DFT results

Cu4GaSn [Cmcm, #63]
functional: DFT-r2SCAN
shear modulus G: 45 GPa
Young's modulus: 121 GPa